DFT results

When FePt3 (I4/mmm) (+1.5% biaxial strain in the (001) plane) is calculated with LDA, the mean density of states in a window of roughly ±0.2 eV centred on E_F is 1.141 states/eV per atom, the mean Fermi speed is 2.755 10⁵ m/s, the near-E_F spin polarization is -4.31 %, the largest local spin magnetic moment μ_spin is 3.011 μ_B, the E_MAE (easy axis > 0) is -0.310 meV/atom and the K_u is -3.511 MJ/m³. In the lab, FePt3 (chemically disordered, Fm-3m) shows a magnetic anisotropy constant of 0.006 MJ/m³ (film, uniaxial Ku, disordered by ion irradiation). In the lab, unstrained FePt3 (Pm-3m) shows an ordered moment of 3.3 μB (for Fe).